- ZrSnSe4 (space group I-4), under biaxial strain of +3% in the (110) plane: HSE06@PBE computed energy gap 1.65 eV
- ordered Si0.5Ge0.125Sn0.375 (space group P2), under biaxial strain of -1% in the (001) plane: r²SCAN+rVV10 mean density of states in a window of roughly ±0.2 eV centred on EF 0.017 states/eV per atom
- ordered In0.625Ga0.375N (space group P-4), under biaxial strain of -0.5% in the (001) plane: DFT-PBE (remark: doubtful: the gap is so narrow that the bands may be crossed or inverted) computed energy gap 0.08 eV
- ZrSSe, two-dimensional crystal: DFT-PBEsol (remark: doubtful) ionisation energy 5.75 eV
- NbMoAs4 (space group Cm): DFT-PBE mean density of states in a window of roughly ±0.2 eV centred on EF 0.485 states/eV per atom
- In3GaAl2Sb6 (space group Cm), +2.4% uniaxial strain parallel to [100]: SevenNet-l3i5+D3(BJ) (machine-learned potential) strain energy 2.526 meV per atom, σ (uniaxial, tension positive) 1.069 GPa
- alpha-sodium trioxovanadate(V), under biaxial strain of -1% in the (001) plane: DFT-PBE strain energy 0.742 meV per atom, mean in-plane normal stress in the tension-positive convention -0.564 GPa
- Na2O (space group Fm-3m), -2.4% uniaxial strain along [111]: DFT (LDA) static εr 6.5; vs measured: unstrained Na2O (Fm-3m): static permittivity 15 (at 450 MHz)
- ordered Zr1.5Hf1.5N4 (space group Imm2): DFT (LDA) computed direct gap Eg,dir 0.790 eV
- hcp rhodium metal (space group P63/mmc), -0.5% uniaxial strain parallel to [0001]: DFT-r2SCAN (remark: doubtful) mean Fermi velocity ⟨vF⟩ 3.892 10⁵ m/s
- ordered W0.5Mo0.5S2, two-dimensional crystal, strained +2% along both in-plane axes: PET-OMAD-S (machine-learned potential) lowest zone-center optical phonon frequency (negative if imaginary) 140.1 cm⁻¹
- Zn3O4 (space group Fd-3m): DFT-PBEsol lattice parameter a 8.407 Å, mean first-shell distance at the Zn site 2.011 Å